DFT results

Crystal & Symmetry & System & Theory & Remark & Result \\
\hline
indium gallium zinc oxide (ZnInGaO$_4$) & #160 & bismuth substitutional on gallium & HSE & - & zero phonon line (hole capture at charge 0) 1.54 eV; relaxation energy (hole capture at charge 0) 0.79 eV; mean phonon energy (hole capture at charge 0) 66 meV; lower bound on the Huang Rhys factor (hole capture at charge 0) 12.0; classical barrier to nonradiative capture (hole capture at charge 0) 0.18 eV; emission peak if radiative (hole capture at charge 0) 0.75 eV \\
Sc2RuIn & P4/mmm & (101) top surface, current in that plane and perpendicular to [010], single crystal with fully diffuse surfaces & r²SCAN + a Boltzmann size-effect model & not checked against measurements; its bulk resistivity comes from a calculation that missed its lab check & square-wire resistivity at 295 K (5 nm wide) 35.3 μΩ cm; square-wire resistivity at 295 K (10 nm wide) 22.7 μΩ cm; square-wire resistivity at 295 K (20 nm wide) 16.4 μΩ cm \\
Ru (0001), bare & - & reaction HfCl4 → HfCl3* + Cl* at a full inhibitor layer of ethanethiol (bound by EtSH → C2H5S* + ½ H2; 6.3 per nm²), A = 1.57 nm², P = 10 Pa & transition-state theory on r²SCAN+rVV10 & not checked against measurements; a higher saddle may lie on the way; from a constrained structure, not a true saddle; the inhibitors move aside, over an unknown barrier; with estimated vibrations & log10 of the net rate per site in s⁻¹, ignoring competing reactions (150 °C) -32.5; log10 of the net rate per site in s⁻¹, ignoring competing reactions (250 °C) -26.4; log10 of the net rate per site in s⁻¹, ignoring competing reactions (350 °C) -22.3 \\
O vacancy with two H inside, in amorphous InGaO (cation ratio In:Ga = 2:1) & - & average over sites & HISS + transition-state theory with r²SCAN prefactors & a learned potential made the glass; not checked against measurements; in r2SCAN it would probably ionise first at most sites & log10 of the lowest-barrier hop's rate per second (charge 0, H moves among the metals, at 100 °C) 0.1; log10 of the lowest-barrier hop's rate per second (charge 0, H moves among the metals, at 250 °C) 3.8; log10 of the lowest-barrier hop's rate per second (charge 0, H moves among the metals, at 400 °C) 5.9 \\
bare (111)-oriented gold surface & - & ordered monolayer of the phosphonic acid C4H11O3P (R-PO(OH)2 → RPO3H* + ½ H2, R = butyl), 4.58 molecules/nm², 1 per cell & rev-vdW-DF2 & this kind of calculation missed its lab check; without the herringbone reconstruction & monolayer thickness (from the uncoated surface's top atom to the molecules', not counting H) 7.3 Å \\
Ru in place of one Cu atom 3.5 Å below the Al-terminated θ-CuAl2(001) surface & - & - & BEEF-vdW on rescaled rev-vdW-DF2 geometries & the same calculation in rev-vdW-DF2 missed its lab check on pure metals & substitution energy (Ru taken from solid Ru, Cu returned to solid Cu) -1.04 eV \\
Al adatom on free-standing 1H-WSe$_2$ monolayer with a W monovacancy & - & - & r²SCAN+rVV10 & not checked against measurements; the atom falls into the opening, which then holds it; leaving the opening costs more & barrier to pass through the sheet from where it lands (from above) 0.00 eV; barrier to pass through the sheet from where it lands (from below) 0.00 eV \\
gaseous SnCl4(PH3)⁻ & - & doublet, anion of: tetrachloro(phosphine)tin & ωB97X-D3(BJ) & - & highest Hirshfeld spin population on one Cl atom 0.21; Hirshfeld spin population on the phosphine ligand 0.04 \\